Computed values

r2SCAN with semicore states run on amorphous Ga-Zn oxide (Ga:Zn = 1:5), O atom (bonded to 1 Ga and 3 Zn at 1.93 to 2.07 Å), defect-free, quenched sample 3 (remark: such values missed their lab check; a learned potential made the glass) finished: ¹⁷O quadrupolar coupling constant C_Q = -2.48 MHz
HSE06 on r2SCAN geometries run on amorphous In-Ga oxide (In:Ga = 1:1), O atom (bonded to 3 Ga; 2.60 Å from the defect) at interstitial H (charge -1; as a hydroxyl; nearest metals Ga at 2.3 Å, In at 2.6 Å, In at 2.7 Å, Ga at 2.7 Å and Ga at 2.7 Å) (remark: such values missed their lab check; a learned potential made the glass; metals trap two of the electrons, and in HSE06 such forms are almost never as stable as charge +1; includes a lasting rearrangement of the glass) finished: ¹⁷O quadrupolar coupling constant C_Q = 3.97 MHz
LAK on r2SCAN geometries run on amorphous Ga-Zn mixed oxide with a molar Ga-to-Zn ratio of 2:1, O atom (bonded to 2 Ga and 1 Zn; 3.76 Å from the defect) at interstitial H (charge -1; as H on metal; nearest metals Ga at 1.7 Å, Ga at 1.8 Å, Zn at 2.7 Å, Zn at 3.0 Å and Ga at 3.1 Å) (remark: such values missed their lab check; a learned potential made the glass; usually not the lowest form at this charge) finished: ¹⁷O quadrupolar coupling constant C_Q = 4.76 MHz
LAK on r2SCAN geometries run on amorphous In-Zn oxide (In:Zn = 5:1), O atom (bonded to 3 In and 1 Zn; 3.93 Å from the defect) at interstitial H (charge -1; as H on metal; nearest metals In at 1.9 Å, In at 2.0 Å, In at 2.9 Å, Zn at 3.1 Å and Zn at 3.4 Å) (remark: such values missed their lab check; a learned potential made the glass; usually not the lowest form at this charge) finished: ¹⁷O quadrupolar coupling constant C_Q = -2.32 MHz